Simulation summary

| crystal | space group | case | theory | static refractive index in the independent-particle approximation | independent-particle birefringence Δn in the long-wavelength limit | measured |
|---|---|---|---|---|---|---|
| Ga5Al(BO3)6 | P-1 | gap: G0W0, wavelength: 265, thickness: 500 | r2SCAN with independent particles and G0W0's gap, at long wavelengths | 1.74 | 0.081 | - |
| TlCa$_2$TaO$_6$ | P2$_1$/c, no. 14 | gap: HSE06, wavelength: 589, thickness: 500 | r2SCAN+rVV10 with independent particles and HSE06's gap, at long wavelengths | 2.10 | 0.034 | - |
| wurtzite magnesium monosulfide | - | gap: HSE06, wavelength: 589, thickness: 500 | r2SCAN with independent particles and HSE06's gap, at long wavelengths | 1.97 | 0.015 | MgS (Fm-3m): refractive index 2.271 (at 589 nm, 298 K) |
| lanthanum chromate(V) | P6_222 | gap: HSE06, wavelength: 589, thickness: 500 | r2SCAN+U with independent particles and HSE06's gap, at long wavelengths | 1.93 | 0.144 | - |
| TaI$_3$Br | Cm, no. 8 | gap: HSE06, wavelength: 589, thickness: 500 | r2SCAN+rVV10 with independent particles and HSE06's gap, at long wavelengths | 2.60 | 0.272 | - |
| monoclinic Dy2O3 | C2/m | gap: HSE06, wavelength: 589, thickness: 500 | PBE with independent particles and HSE06's gap, at long wavelengths | 2.00 | 0.040 | refractive index 2.035 (B-type, at 589 nm, only one index listed) |
| KVMoO$_6$ | Pnma, no. 62 | gap: own, wavelength: 589, thickness: 500 | r2SCAN with independent particles and r2SCAN's gap, at long wavelengths | 2.16 | 0.144 | - |
| iron monoxide (FeO) | C2/c, no. 15 | gap: HSE06, wavelength: 589, thickness: 500 | r2SCAN+U with independent particles and HSE06's gap, at long wavelengths | 2.18 | 0.050 | FeO (cubic, Fm-3m): refractive index 2.32 (at 589 nm, 298 K) |
| NaRhO$_2$ | Fd$\bar{3}$m, no. 227 | gap: G0W0, wavelength: 589, thickness: 500 | r2SCAN with independent particles and G0W0's gap, at long wavelengths | 2.34 | 0.000 | - |
| Bi$_2$O$_2$(SeO$_3$) | Cc, no. 9 | gap: HSE06, wavelength: 589, thickness: 500 | r2SCAN+rVV10 with independent particles and HSE06's gap, at long wavelengths | 2.32 | 0.038 | - |
| spinel cadmium indium selenide | - | gap: G0W0, wavelength: 589, thickness: 500 | r2SCAN+rVV10 with independent particles and G0W0's gap, at long wavelengths | 2.76 | 0.000 | - |
| CsKP$_3$ | Fmmm, no. 69 | gap: HSE06, wavelength: 589, thickness: 500 | r2SCAN with independent particles and HSE06's gap, at long wavelengths | 2.47 | 0.611 | - |